DFT results

compound & space group & system & method & result \\
\hline
LaMnAsBi & I4/mmm & - & DFT-PBEsol & density of states within about 0.2 eV of the Fermi level 1.105 states/eV per atom; largest spin moment on one atom 2.825 μB \\
Cu3Al & Pmmn & -1% biaxial strain in the (001) plane & DFT (LDA) & density of states within about 0.2 eV of the Fermi level 0.311 states/eV per atom \\